Computed values

compound & space group & case & functional & remark & binding energy Eb between the vacancy and the P interstitial (zero-point vibrations omitted, positive if binding is favourable) [eV] & energy released when the vacancy captures an interstitial P atom (positive if exothermic, with r²SCAN zero-point correction) [eV] \\
\hline
TaC & Fm-3m & P bound to the Ta vacancy, P in 3-fold C coordination & r2SCAN+rVV10 on rescaled r2SCAN geometries & not checked against measurements; the small cell strains the interstitial, raising its energy & 6.09 & 6.11 \\